Computed values

Tetrakis(dimethylamido)titanium adsorbed on amorphous HfO2 with 6.7 OH per nm² (1.19 nm² cell) was studied in HSE06-D3(BJ)//r²SCAN+rVV10 (remark: not checked against measurements; includes a rearrangement of the surface; one patch of a glass that a learned potential made), where its molecular adsorption energy (negative if bound) equals -1.68 eV.
Within LAK on r²SCAN geometries, an O atom (bonded to 1 In, 1 Ga and 2 Zn; 2.91 Å from the defect) at an O vacancy (charge 0; the missing O was bonded to 3 In and 1 Zn; nearest metals In at 1.4 Å, In at 2.0 Å, In at 2.7 Å, Zn at 2.7 Å and Ga at 3.1 Å) in InGaZnO4 quenched into the amorphous state at 3 K ps⁻¹ (remark: such values missed their lab check; a learned potential made the glass; it may ionize in a larger cell; the sign means little, as η is near 1) is found to have a quadrupole coupling C_Q of ¹⁷O of 2.26 MHz.
Within r²SCAN+rVV10, the reaction RuCp2 → C10H9Ru* + H* (by C-H scission; RuCp2 = bis(cyclopentadienyl)ruthenium) at a full inhibitor layer of acetylacetone (enol) (bound by Hacac → C5H7O2* + ½ H2; 2.5 per nm²) on bare Ru(0001) slab (1.57 nm² cell) (remark: the inhibitors move aside, over an unknown barrier) is found to have a reacting C-H distance at the transition state of 1.58 Å, a reacting H-Ru distance at the transition state of 2.10 Å and a reacting C-Ru distance at the transition state of 2.14 Å.
Within rev-vdW-DF2//r²SCAN+rVV10, α-cristobalite SiO2(101) with 4.9 F per nm², after adsorbing 3.7 HF per nm² (1.63 nm² cell) (remark: a rebuilt layer, which a real surface needn't reach) is found to have a shift of the vacuum level from the unmodified surface (against the potential deep in the slab) of 0.17 eV.
an isolated pair of neutral Ar and Os atoms (lowest electronic state found, relative to the separate atoms) was studied in scalar-relativistic CCSD(T) (remark: not checked against measurements; lacks spin-orbit coupling, which matters here), where its interaction energy (1.6 Å apart) equals 11.49 eV, its interaction energy (1.8 Å apart) equals 5.323 eV, its interaction energy (2 Å apart) equals 2.755 eV, its interaction energy (2.2 Å apart) equals 1.474 eV, its interaction energy (2.4 Å apart) equals 0.837 eV and its interaction energy (2.6 Å apart) equals 0.503 eV.
orthorhombic Tl5Y3 in Cmcm (r2SCAN structure, axes b < a < c) was studied in r²SCAN + SOC + Boltzmann transport with a constant relaxation time (remark: the same calculation in r2SCAN missed its lab check on Hall coefficients for a constant mean free path; a component's sign depends on the scattering that is assumed), where its ordinary weak-field Hall coefficient at 295 K (negative if electron-like) (field along a) equals -0.155 ×10⁻¹⁰ m³/C, its ordinary weak-field Hall coefficient at 295 K (negative if electron-like) (field along b) equals -5.94 ×10⁻¹⁰ m³/C, its ordinary weak-field Hall coefficient at 295 K (negative if electron-like) (field along c) equals -3.75 ×10⁻¹⁰ m³/C and its ordinary weak-field Hall coefficient at 295 K (negative if electron-like) (averaged over directions) equals -3.28 ×10⁻¹⁰ m³/C.
Within HSE06, Te migration by the vacancy mechanism in diamond cubic Si in Fd-3m (path: the lowest for long-range travel, on Si's site, paired with a vacancy of Si, charge 0) (remark: a change of spin could lower the barrier; the same calculation in r2SCAN missed its lab check) is found to have a migration volume (positive if pressure raises the barrier) of -9.6 Å³, a slope of the migration barrier with tensile biaxial strain in the (001) plane (minimum over orientations) of 58 meV/%, a slope of the migration barrier with tensile biaxial strain in the (001) plane (maximum over orientations) of 86 meV/%, a slope of the migration barrier with tensile strain under uniaxial stress along [110] (minimum over orientations) of -22 meV/% and a slope of the migration barrier with tensile strain under uniaxial stress along [110] (maximum over orientations) of 94 meV/%.
As on O's site in beta-Ga2O3 in C2/m (charge 0, spin 1/2, on the O site with 3 Ga at a mean 1.91 Å, about Cs symmetry, nucleus: O with 4 Ga at 1.84 to 2.19 Å, 2.94 Å from the atom with the most spin) was studied in r²SCAN on HSE06 geometries (remark: this charge is never the stable one), where its quadrupole coupling eQVzz/h of ¹⁷O equals -2.24 MHz and its net spin on the atom (in its Voronoi cell) equals 0.029 electrons.